Computed values

Task: estimate the LAK on r²SCAN geometries result for an O atom (bonded to 3 In; 3.98 Å from the defect) at interstitial H (charge +1; as a hydroxyl; nearest metals Ga at 2.3 Å, Ga at 2.7 Å, In at 2.8 Å, Zn at 2.9 Å and In at 3.0 Å) in amorphous InGaZnO$_4$ quenched at 3 K/ps (remark: such values missed their lab check; a learned potential made the glass; includes a lasting rearrangement of the glass).
Answer: ¹⁷O NMR quadrupolar coupling parameter C_Q 4.37 MHz